Simulation summary

- monoclinic ZrO$_2$($\bar{1}$11), starting from the bare surface, with 2 Cl put in place of O at 5.3 per nm², recoil ejection of ZrCl3 from the surface, kick along the outward normal to the group ZrCl3 as a whole, which has 3 Zr-Cl bonds to the surface and whose Zr lies 1.59 Å below the highest atom, 1.33 nm² cell at 0 K: r2SCAN molecular dynamics (remark: not checked against measurements) estimated outward kinetic energy E$_k$ retained by ZrCl$_4$ after ejection by a recoil of 2.143 eV 0.06 eV, estimated outward kinetic energy E$_k$ retained by ZrCl$_4$ after ejection by a recoil of 2.261 eV 0.11 eV, estimated outward kinetic energy E$_k$ retained by ZrCl$_4$ after ejection by a recoil of 2.52 eV 0.20 eV, estimated outward kinetic energy E$_k$ retained by ZrCl$_4$ after ejection by a recoil of 3.145 eV 0.45 eV, estimated outward kinetic energy E$_k$ retained by ZrCl$_4$ after ejection by a recoil of 5.241 eV 1.75 eV, estimated outward kinetic energy E$_k$ retained by ZrCl$_4$ after ejection by a recoil of 8.735 eV 3.97 eV